## yttrium scandium indium nitride YSc2In2N5 (space group #139)
r²SCAN results
a-axis length: 3.295 Å
c-axis length: 23.24 Å
crystal density: 6.297 g/cm^3
nearest-neighbor distance averaged over all atoms: 2.252 Å

## Hg2CdSeTe2 (space group #119)
PBEsol+SOC results
wavenumber of the lowest-lying optical phonon at the Brillouin zone centre (negative if imaginary): 23.93 cm⁻¹

## Ta2SiB (space group #194), using the Ta2GaB cell parameters
r²SCAN results
nearest-neighbor distance averaged over all atoms: 2.387 Å
average Si-site bond length (12 nearest neighbors): 2.973 Å

## CsPSSe2 (space group #71)
MS1 results
heat of formation: -0.7 eV atom⁻¹

## Pt2TiSe4Te2 (space group #164), uniaxially strained by +2% along [11-20]
HSE06+D3(BJ) results
N(E) within ~0.2 eV of E_F: 0.175 states/eV per atom
electron spin polarization in an energy window around E_F: 48.02 %
maximum site-projected spin moment: 0.386 μB
strain energy E_s: 2.236 meV per atom
uniaxial normal stress (compression negative): 1.966 GPa

## magnesium titanium oxide MgTiO3 (space group #12)
PBEsol results
remark: doubtful
electron effective mass: 1.57 m0

## BaCaAuGa intermetallic (space group #160)
HSE06 results
calculated band gap E_g: 0.0 eV

## CoNi4 intermetallic (space group #71)
MACE-MPA-0 (machine-learned potential) results
B_0: 217 GPa

## In5P3S3 (space group Pmm2)
PET-OMat-S (machine-learned potential) results
B_0: 35 GPa

## rock-salt AlN, -3% biaxial strain in (110), no Poisson relaxation
r²SCAN results
strain energy E_s: 37.88 meV per atom
avg. in-plane stress (+ = tension): -25.80 GPa

## HfTaPt10 (space group C2/m)
CHGNet 0.3.0 (machine-learned potential) results
wavenumber of the lowest-lying optical phonon at the Brillouin zone centre (negative if imaginary): 27.67 cm⁻¹

## silver scandium selenide AgScSe2 (space group #122)
r2SCAN+SOC results
heat of formation: -1.1 eV atom⁻¹

## ScAuAg (space group I4mm), +2% uniaxial strain along [110]
PET-MAD-S 1.6 (machine-learned potential) results
wavenumber of the lowest-lying optical phonon at the Brillouin zone centre (negative if imaginary): 96.08 cm⁻¹

## ordered Cd0.4Zn0.6S0.4Te0.6 (space group #160), (0001) biaxial strain, ε = +0.8%
PET-OMat-S+D3(BJ) (machine-learned potential) results
strain energy E_s: 1.051 meV per atom
avg. in-plane stress (+ = tension): 0.753 GPa

## CsRbHgTe (space group F-43m)
HSE06 results
a-axis length: 8.899 Å
crystal density: 5.152 g/cm^3
nearest-neighbor distance averaged over all atoms: 3.853 Å

## lanthanum cobalt nickel arsenide LaCoNiAs2 (space group #119), uniaxially strained by -3% along [001]
PBEsol results
average strain perpendicular to the loading direction: 1.020 %

## Ni6InSn5 (space group R32)
BLYP results
N(E) within ~0.4 eV of E_F: 0.515 states/eV per atom

## RuRh3Al4 intermetallic (space group #123)
HISS results
remark: without LO-TO splitting
ω_max(Γ): 440 cm⁻¹

## magnesium titanium boride MgTi2B6 (space group #191)
HSE06 results
heat of formation: -0.8 eV atom⁻¹

## Al2NP (space group #160), under an applied pressure of 2.5 GPa
PBEsol results
remark: without LO-TO splitting
ω_max(Γ): 654 cm⁻¹

## potassium palladium sulfide K2PdS3 (space group #12)
optPBE-vdW results
mean atomic volume: 24 Å³ per atom

## LiScAuAl intermetallic (space group #216)
HSE12s results
mean atomic volume: 16 Å³ per atom

## scandium vanadium boride ScV3B8 (space group #191)
PBEsol results
heat of formation: -0.8 eV atom⁻¹

## Ta3ZrW2 intermetallic (space group #123)
PBEsol results
wavenumber of the lowest-lying optical phonon at the Brillouin zone centre (negative if imaginary): 63.93 cm⁻¹